DFT results

DFT (PBEsol) gives YLuSi2O7 (C2) (-1.6% uniaxial strain along [001]) a reciprocal of the direction-averaged inverse hole effective mass of 2.369 m₀, an E(ε) − E(0) of 1.359 meV per atom and an axial stress under uniaxial loading (tensile positive) of -1.965 GPa.
DFT (PBEsol) gives CuPb2TeO6 (I4/m) (-1% isotropic strain within the (001) plane) (remark: doubtful) a reciprocal of the direction-averaged inverse hole effective mass of 1.154 m₀.
DFT (PBEsol) predicts that SnGeSiN4 (Cm) (+0.5% isotropic strain within the (001) plane) has a reciprocal of the direction-averaged inverse hole effective mass of 0.650 m₀, an E(ε) − E(0) of 0.799 meV per atom and an average in-plane stress (tensile positive) of 2.671 GPa.
revPBE predicts that MgBaS2 (R-3m) has a reciprocal of the direction-averaged inverse hole effective mass of 0.495 m₀.
DFT (PBE) predicts that spinel cadmium indate (Fd-3m) (remark: doubtful) has a reciprocal of the direction-averaged inverse hole effective mass of 3.485 m₀.
DFT (PBE) gives YScB2O6 (R-3) (+2% biaxial strain in the (0001) plane) a reciprocal of the direction-averaged inverse hole effective mass of 1.721 m₀, an E(ε) − E(0) of 7.594 meV per atom and an average in-plane stress (tensile positive) of 5.619 GPa.
rev-vdW-DF2 gives ordered In0.25Ga0.75S (P3m1) a reciprocal of the direction-averaged inverse hole effective mass of 0.356 m₀.
DFT (PBE) gives antiperovskite Ca3NSb (with the lattice vectors of Ca3NBi) a reciprocal of the direction-averaged inverse hole effective mass of 0.141 m₀.
DFT (PBEsol) gives ordered Sc0.5In0.5N (R-3m) a reciprocal of the direction-averaged inverse hole effective mass of 0.410 m₀.
DFT (PBE) gives Zr3GeO8 (Cm) (remark: doubtful) a reciprocal of the direction-averaged inverse hole effective mass of 8.659 m₀.
As measured, unstrained SiC (α, P63mc) has a hole mass of 1 m_e (weighted average). DFT (PBE) predicts that 14H-SiC (P3m1) (-1.5% biaxial strain in the (10-10) plane) has a reciprocal of the direction-averaged inverse hole effective mass of 0.702 m₀ and an average in-plane stress (tensile positive) of -8.422 GPa.
r2SCAN meta-GGA gives ordered Sc0.75Al0.25N (P-43m) (+1.5% [110] uniaxial strain, lateral dimensions fixed) a reciprocal of the direction-averaged inverse hole effective mass of 1.990 m₀, an E(ε) − E(0) of 2.111 meV per atom and an axial stress under uniaxial loading (tensile positive) of 3.628 GPa.